Simulation summary

the reaction CH2C* → CHC* + H* on Mo(321) was studied in optB88-vdW//rev-vdW-DF2 (remark: not checked against measurements), where its ΔE of reaction with adsorbates at infinite separation equals -0.70 eV.
Ti in an interstitial position in baddeleyite-type hafnium oxide (spin-polarized, total moment 1 μB at charge state -1 and 0 μB at charge state -2) was studied in DD-r²SCAN (remark: such barriers missed their lab check, and real ones can be far lower), where its classical barrier for electron capture at charge state -1 (configuration-coordinate diagram) equals 0.02 eV and its Marcus barrier for electron capture in charge state -1 equals 0.02 eV.
Within DFT-r2SCAN, O-site vacancy in amorphous quaternary In–Ga–Zn–O, In:Ga:Zn = 1:1:4 (mean over O sites coordinated by 1 Ga and 3 Zn) (remark: a learned potential made the glass; not checked against measurements) is found to have a ΔE vs the average O site for the +2 charge state of 0.20 eV.
Within RPBE on r²SCAN geometries, an extra Al atom in amorphous Ta50N32O18 (relaxed from the largest voids, mean over sites) (remark: the same calculation in r2SCAN missed its lab check; a learned potential made the glass; the glass settled further at some sites; single hops understate the barrier to diffusion) is found to have a lowest single-hop migration barrier of 0.83 eV and a solution energy at the easiest hop's saddle against bulk Al of 1.15 eV.
A substitutional P impurity at the N site in beta-silicon nitride (3-fold Si-coordinated N site, mean distance 1.74 Å, total magnetic moment 0 μB for q = 0 and 1 μB for q = -1) was studied in DD-r²SCAN (remark: one charge is never the lowest (negative U)), where its mass-weighted lattice relaxation ΔQ between the 0 and -1 charge states equals 2.33 amu^½ Å and its maximum displacement of any atom between the q = 0 and q = -1 geometries equals 0.26 Å.
B migration by the interstitial mechanism in Al3Sc (Pm-3m) was studied in DFT-r2SCAN (remark: not checked against measurements), where its migration barrier for 3D diffusion without ZPE correction equals 1.70 eV and its ZPE-corrected migration barrier for 3D diffusion equals 1.66 eV.
Within r²SCAN + Boltzmann transport with electron-phonon scattering, CsCl-type LiAg (Pm-3m) (remark: this method missed its lab check on Hall coefficients for a constant mean free path) is found to have an ordinary R_H at 295 K (low-field limit, negative if electron-like) of -0.687 ×10⁻¹⁰ m³/C and a phonon-limited Hall mobility μ_H at 295 K of 9.1 cm²/Vs.
The reaction Si-N + HF → Si-F + H-N of one molecule with one Si-N bond in a-SiCN:H (21 at.% H, Si46N32C26H28) (single bond of length 1.77 Å chosen for a low saddle-point energy, nearest neighbours 1 H and 3 N for the attacked Si and 3 Si for the leaving N, angles to the bond at the latter 113° and 116°) was studied in rev-vdW-DF2 on r²SCAN+rVV10 geometries (remark: barely checked against measurements; the glass is a bond-switching model; this glass's gap and easiest reactions may be those of defects; probably about 0.2 eV too low, to judge by coupled cluster on molecules), where its reaction barrier measured from the free molecule and the empty glass equals -0.19 eV and its activation energy relative to the molecule's lowest-energy state next to the bond equals 0.23 eV.
Within harmonic transition-state theory on optB88-vdW//rev-vdW-DF2, HCN* → CH* + N* on Ru(0001) precovered with 5.9 N/nm² (in-plane cell area 1.02 nm²) (remark: the same calculation in rev-vdW-DF2 missed its lab check on clean surfaces' barriers; the barrier may be too high, as the path starts above the reactants' lowest state; any barrier to entering the layer is left out) is found to have a log10 of the unblocked reaction probability per gas-surface encounter at 300 °C (no blocking by the layer) of -5.4.
Within PBEsol ΔSCF on r²SCAN+rVV10 geometries, a C atom (bonded to 3 H and S) of intact adsorbed MeSO3H on bare TiN(100) (coverage 0.86 per nm²) (remark: not checked against measurements; at best metastable, as a reacted form is lower) is found to have a core-level C 1s binding-energy shift (relative to C bonded to 3 H and S in gaseous MeSO3H, after adding the adsorbate-free surface's work function) of -1.93 eV.
Within DFT-PBEsol, a substitutional Re impurity at the Ti site in C54 titanium disilicide (Fddd, No. 70) (remark: not checked against measurements) is found to have a relaxation volume of -5.2 Å³, a biaxial strain coefficient of the formation energy, (001) plane, tensile strain positive of 82 meV/% and a strain derivative of the defect formation energy under uniaxial tension along [100] of 38 meV/%.
an extra Ir atom in fluorosilicate glass (SiOF) with 7% F (Fermi level at mid-gap) was studied in r²SCAN+rVV10 on r²SCAN geometries (remark: not checked against measurements; the glass is a bond-switching model), where its stable charge state q equals 0.00 e.
Ba2NiSi3 (P-62m) (r2SCAN structure) was studied in r²SCAN+SOC, where its specific Sharvin conductance, (0001) plane equals 0.413 ×10¹⁵ S/m², its specific Sharvin conductance, (10-10) plane equals 0.119 ×10¹⁵ S/m², its specific Sharvin conductance, (11-20) plane equals 0.120 ×10¹⁵ S/m² and its specific Sharvin conductance, (10-11) plane equals 0.389 ×10¹⁵ S/m².
Within TASK on r²SCAN geometries, Ge (Fd-3m) with Si on 0.463% of the Ge sites (2.0×10²⁰ cm⁻³) (periodic array of neutral dopants, at the undoped r2SCAN lattice, no spin-orbit coupling, conduction band edge taken at L) (remark: not checked against measurements) is found to have an impurity potential seen by electrons 0.03 eV from E_C at a crystal momentum transfer of 1.11 Å⁻¹ (rms matrix element × V_cell) of 26 eV Å³.
Ta on Ti's site in amorphous TiN (mean over sites) was studied in RPBE on r²SCAN geometries (remark: not checked against measurements; a learned potential made the glass; sites were chosen for an easy hop of the host's atom), where its defect-pair binding energy with a neighbouring V_Ti (positive: attractive, negative: repulsive) equals 0.05 eV, its E_m into a neighbouring V_Ti equals 1.87 eV and its relative activation energy for vacancy hopping vs Ti (barrier difference less binding) equals 0.53 eV.
Within HSE06 on r²SCAN geometries, an O atom (bonded to 2 In, 1 Ga and 1 Zn; 3.22 Å from the defect) at an O vacancy holding two H (charge +2; as one H on metal and a hydroxyl; the missing O was bonded to 3 In and 1 Zn; nearest metals In at 1.8 Å, Zn at 2.0 Å, In at 2.4 Å, In at 2.6 Å and Ga at 3.5 Å) in InGaZnO4 (amorphous) (remark: such values missed their lab check; a learned potential made the glass; includes a lasting rearrangement of the glass) is found to have a C_Q(¹⁷O) of -3.29 MHz.